First-principles data

self-trapped holes (peroxide, charge state +2) in amorphous Ga-Zn-O (Ga:Zn = 5:1), on atoms within a few Å of an O site at the top of the valence band, originally bonded to Ga at 1.90 Å, Ga at 1.90 Å, Zn at 2.07 Å, Ga at 2.29 Å
functional: HSE
remark: a learned potential made the glass; not checked against measurements, and a related check on crystals missed; one site in one model
transition level below conduction band (+2/0): 2.45 eV
transition level above valence band (+2/0): 1.05 eV

Cl at an interstitial site in amorphous In-Zn oxide (In:Zn = 1:3 at. ratio), site mean, EF set to the CBM, μ = ½E(Cl2)
functional: HISS
remark: a learned potential made the glass; not checked against measurements
formation energy (charge -1): -0.79 eV

wet-etch step in which aqueous F⁻ breaks the Si-C bond of the SiC or SiCO model cluster Si(CH2SiH3)2(OH)-CH2SiH3, 3 additional explicit H₂O, etchant at 1 mol L⁻¹, associative reaction path
functional: ωB97M-V/C-PCM//B3LYP-D4
remark: this method missed its lab check
Gibbs energy of the reactant complex relative to the separated reactants (25 °C): 22.7 kJ/mol
Gibbs energy of the intermediate relative to the separated reactants (adduct, 25 °C): 59.9 kJ/mol
Gibbs energy of the second transition state relative to the separated reactants (Si-C breaks and H transfer, 25 °C): 138.3 kJ/mol
Gibbs energy of the product complex relative to the separated reactants (25 °C): -48.1 kJ/mol

H-covered 4H-SiC(11-20), neutral Ge atom on Si's site, 1.07 nm² cell
functional: r2SCAN+rVV10
remark: its k-points omit Γ, so the gap may be too wide
highest occupied level of the slab (with Ge in the third atomic layer, relative to vacuum): -5.45 eV
lowest unoccupied level of the slab (with Ge in the third atomic layer, relative to vacuum): -1.92 eV
highest occupied level of the slab (with Ge in the fourth atomic layer, relative to vacuum): -5.44 eV
lowest unoccupied level of the slab (with Ge in the fourth atomic layer, relative to vacuum): -1.90 eV